Calculated properties

| Crystal | Symmetry | System | Theory | Remark | Result |
|---|---|---|---|---|---|
| LaY2AlC | P4/mmm | neutral C vacancy, 40-atom cell | r2SCAN | - | electronic density of states near the Fermi level (within about 0.4 eV) 0.466 states/eV per atom |
| zinc-blende magnesium selenide | - | silver at the magnesium position, on 1 of 27 sublattice sites | r2SCAN | - | unit-cell edge length a 5.950 Å; avg. dopant–NN distance (4 neighbors) 2.636 Å; relative variation of the volume per atom 0.148 % |
| beta-Sr2SiO4 | P21/c | - | optPBE-vdW | - | calculated max. energy gap near EF 4.794 eV; calculated highest occupied to lowest unoccupied eigenvalue gap 4.794 eV |
| Pb4Sn4SeS5Te2 | Fmm2, orthorhombic | - | PBEsol | doubtful: the cell and its end members may not have kept one structure | ΔE_mix vs. Pmm2 Pb2Sn2S3Te and Pmm2 Pb2Sn2Se3Te 7.762 meV/atom |
| PdAl3 | Pnma | (100) surface, 13.4 Å film | HSE06 | doubtful | electronic density of states near the Fermi level (within about 0.2 eV) 0.285 states/eV per atom |
| tetragonal platinum(II) sulfide | - | rhodium at the platinum position, on 1 of 16 sublattice sites | SevenNet-l3i5 (machine-learned potential) | - | substitution energy E_sub -0.1 eV |
| Ag2AlF5 | - | (010)-cut slab, thickness ≈ 14 Å, indices referred to the ordered cell, Br substituted for the outermost F | PBEsol | - | E_vac − E_CBM 5.8 eV |
| Ga2Al(001) | P4/mmm, tetragonal | t_film = 12.2 Å | GAM | doubtful | electronic density of states near the Fermi level (within about 0.2 eV) 0.332 states/eV per atom |
| Sc2AsO | R-3m | Ga substituting for As, 1 in 7 | r2SCAN | - | unit-cell edge length a 3.477 Å; lattice parameter c 17.65 Å; avg. dopant–NN distance (6 neighbors) 2.680 Å; relative variation of the volume per atom -0.174 % |
| Zr3Ni8Al | Cm | Nb substituting for Zr (next to 1 Al, 12 Ni and 3 Zr), 1 in 9 | PBEsol | - | substitution energy E_sub 1.0 eV |
| AuCuSi(110) | F-43m, cubic | t_film = 8.1 Å | PBEsol | doubtful | electronic density of states near the Fermi level (within about 0.2 eV) 0.274 states/eV per atom |
| Sn5Ge7 | P3 | In substituting for Ge (next to 4 Sn), 1 in 21 | SevenNet-l3i5 (machine-learned potential) | - | substitution energy E_sub 0.3 eV |
| Hf2Ti5N7 | R-3m, rhombohedral | lead at the titanium position (site 3 of 3), 20% Pb substitution | HISS | - | electronic density of states near the Fermi level (within about 0.4 eV) 0.180 states/eV per atom |
| MgAu2Ga(10-10) | P63/mmc, hexagonal | t_film = 7.6 Å | r2SCAN | - | surface energy 1.2 J/m² |
| Au2Ag | I4/mmm, tetragonal | neutral oxygen interstitial defect, cell size N_atoms = 27 | r2SCAN | - | maximum change in position of a host atom 0.210 Å |
| Ni3Cu(110) | P4/mmm, tetragonal | t_film = 7.0 Å | r2SCAN+rVV10 | - | electronic density of states near the Fermi level (within about 0.2 eV) 1.129 states/eV per atom; spin polarisation in the vicinity of the Fermi level -73.93 %; highest spin moment of any atom 0.874 μB |